Calculated properties

Within DFT-r2SCAN, Ba2Pd (space group I4_1/amd) is found to have an interband contribution to ε2 at 0.5 eV of 31, an interband contribution to ε2 at 0.75 eV of 29, an interband contribution to ε2 at 1 eV of 21, an interband contribution to ε2 at 1.25 eV of 17, an interband contribution to ε2 at 1.5 eV of 14 and an interband contribution to ε2 at 2 eV of 7.4.
Within r2SCAN shifted to the HSE06 gap+SOC, Pb2GeI6 (space group R-3m) is found to have a long-wavelength refractive index of 2.64, an optical dielectric constant of 6.99, a refractive index n (λ = 589 nm) of 3.02, an optical birefringence (λ → ∞) of 0.086, an optical birefringence at 589 nm of 0.208 and a direct absorption onset at α = 1 μm⁻¹ of 2.25 eV.
Within DFT-r2SCAN, CoSnSb (space group Pmn2_1) is found to have an average volume per atom of 20.1 Å³/atom.
LaRh3SiB (space group Cmcm) was studied in DFT-r2SCAN, where its first-neighbor distance r(Rh–B) equals 2.06 Å, its first-neighbor distance r(Rh–Si) equals 2.33 Å and its first-neighbor distance r(La–Rh) equals 2.91 Å.